Simulation summary

compound & method & remark & thermochemical threshold at 0 K [eV] \\
\hline
the gas-phase dissociative electron attachment e⁻ + NCl2Br → NClBr⁻ (as loosely held pieces) + Cl & ωB97M-V//ωB97X-D3(BJ) & not checked against measurements & -0.73 \\